First-principles data

1. hydroxylated (101) face of α-cristobalite SiO2 with 4.9 OH nm⁻² present as single silanols, band of the Si-O stretch of OH bonded to Si (mixed with the bend of OH bonded to Si; motion of the slab's own bonds; the lower in wavenumber of 2 such; 2 modes per cell) at the reacting site before the step O-MoOCl3* + H2O → O-MoOCl2(OH)* + HCl (earlier: MoOCl4 binds at O-H and loses Cl as HCl), A_cell = 1.6 nm²: rev-vdW-DF2 (remark: such values missed their lab check in r2SCAN+rVV10; less sure, as it couples to atoms that were held) intensity-weighted centroid of the harmonic frequencies 863 cm^-1